DFT results

ωB97X-D3(BJ) run on an intermediate of the gas-phase ligand exchange Ru(CH3)Cp(CO)2 + GeH4 → RuHCp(CO)2 + GeH3CH3, singlet, whose only reacting bonds are the old Ru-C and the new Ru-H finished: r(Ge–C) for the bond made in the reaction = 2.56 Å, Mayer bond order (MBO) of the Ge–C bond created during the reaction = 0.25